1. wurtzite AlN (P63mc), Zn on Al's site next to a vacancy of Al, charge -1, spin 3/2, about Cs symmetry: r²SCAN on HSE06 geometries sum of Al atomic spin populations 0.01 electrons, sum of N atomic spin populations 2.97 electrons, sum of Zn atomic spin populations 0.02 electrons